{"compound": "zinc oxide", "system": "pair made of a magnesium dopant on a zinc site and a zinc monovacancy, charge +1, spin 3/2, about Cs symmetry, nucleus: Zn with 4 O at 1.94 to 2.00 Å, 2.0 Å from the atom with the most spin, mean of 2 alike, the higher in isotropic coupling's size of 2 such", "method": "DFT-HSE06", "zinc-67 nuclear quadrupole coupling constant (NQCC) [MHz]": 16.8, "asymmetry parameter of the electric-field-gradient (EFG) tensor": 0.29, "net unpaired spin inside the atomic Voronoi polyhedron [electrons]": 0.005, "spin-up minus spin-down s occupation in the atom's PAW sphere [electrons]": -0.005, "spin-up minus spin-down p occupation in the atom's PAW sphere [electrons]": -0.006, "atomic d spin population ρ_d (PAW sphere) [electrons]": 0.017}
{"compound": "IGZO", "space_group": "P2/m, No. 10", "system": "pair made of fluorine at an interstitial site and fluorine at an interstitial site, Ga and Zn ordered in rows, charge -1, spin 1/2, about Cs symmetry, nucleus: Zn with 6 O at 2.00 to 2.29 Å, 2.24 Å from the atom with the most spin", "method": "DD-PBE0 on HSE06 geometries", "remark": "this charge is never the stable one; the sign means little, as η is near 1", "zinc-67 nuclear quadrupole coupling constant (NQCC) [MHz]": -7.58}